First-principles data

formula & symmetry & case & method & remark & result & lab value \\
\hline
ScCo₆InN₂ & P4/mmm, No. 123 & -3% biaxial strain in the (001) plane & RPBE & - & density of states within about 0.2 eV of the Fermi level 0.637 states/eV per atom; spin polarisation near the Fermi level -23.12 %; largest spin moment on one atom 0.849 μB & - \\
LiLaGeP₂ & Pmmm, No. 47 & - & PBEsol & doubtful & density of states within about 0.2 eV of the Fermi level 0.290 states/eV per atom & - \\
PbAlGeH & P3m1, No. 156 & +3% uniaxial strain along [0001] & LDA (VWN) & - & density of states within about 0.2 eV of the Fermi level 0.126 states/eV per atom & - \\
hcp strontium & P6₃/mmc, No. 194 & - & rev-vdW-DF2 & - & density of states within about 0.2 eV of the Fermi level 1.223 states/eV per atom; shear modulus (Hill average) 6.61 GPa; Young's modulus (Hill average) 16.70 GPa; energy relative to the fcc structure 9.26 meV/atom; Poisson's ratio (Hill average) 0.264; longitudinal speed of sound in a polycrystal 2.799 km/s & Sr (Fm-3m): shear modulus = 6.03 GPa, longitudinal speed of sound = 2.7 km/s; Sr (fcc, Fm-3m): Young's modulus = 15.7 GPa (300 K, annealed), Poisson's ratio = 0.28 (polycrystal, derived from measured elastic moduli) \\
VSnS4 & P-3m1 & -2% uniaxial strain along [1-100] & PBE+D3(BJ) & doubtful & density of states within about 0.2 eV of the Fermi level 0.261 states/eV per atom; spin polarisation near the Fermi level 91.43 % & - \\
GeSi₃C₆ & Cm, No. 8 & -2% biaxial strain in the (001) plane & PBE & - & density of states within about 0.2 eV of the Fermi level 0.171 states/eV per atom; energy relative to the unstrained cell 10.06 meV/atom; mean in-plane stress, positive in tension -8.003 GPa & - \\
LiAuPbAl & F4̄3m, No. 216 & - & SCAN & - & density of states within about 0.2 eV of the Fermi level 0.402 states/eV per atom; mean Fermi velocity 9.602 10⁵ m/s & - \\
HfMo₃N₄ & P3̄m1, No. 164 & -4.5% biaxial strain in the (0001) plane & TPSS & - & density of states within about 0.2 eV of the Fermi level 0.337 states/eV per atom & - \\
LiCuBi & F-43m & - & PBEsol & - & density of states within about 0.2 eV of the Fermi level 0.445 states/eV per atom; mean Fermi velocity 7.491 10⁵ m/s & - \\
AuAg3 & Pmmn & -2.4% uniaxial strain along [010] & PBEsol & - & density of states within about 0.2 eV of the Fermi level 0.251 states/eV per atom; uniaxial stress, positive in tension -3.175 GPa & - \\
VMoN₂ & P3̄m1, No. 164 & - & PBEsol & - & density of states within about 0.2 eV of the Fermi level 0.469 states/eV per atom; mean Fermi velocity 4.967 10⁵ m/s & - \\
AuIn & P4/mmm, No. 123 & - & revPBE+D3(BJ) & - & density of states within about 0.2 eV of the Fermi level 0.281 states/eV per atom; mean Fermi velocity 12.38 10⁵ m/s & - \\
rock-salt titanium mononitride & - & - & PBE & - & density of states within about 0.2 eV of the Fermi level 0.421 states/eV per atom; mean Fermi velocity 7.083 10⁵ m/s & - \\
CoAuSn8 & C222 & -2% uniaxial strain along [100] & PBEsol & - & density of states within about 0.2 eV of the Fermi level 0.395 states/eV per atom; energy relative to the unstrained cell 3.063 meV/atom; uniaxial stress, positive in tension -2.103 GPa & - \\
TiIrSi₂ & Pmn2₁, No. 31 & - & PBE & - & density of states within about 0.2 eV of the Fermi level 0.534 states/eV per atom & - \\
PbSnSe3 & - & sheet, +1.2% uniaxial strain in its plane, at right angles to a shortest lattice vector & PBE & - & density of states within about 0.2 eV of the Fermi level 0.337 states/eV per atom & - \\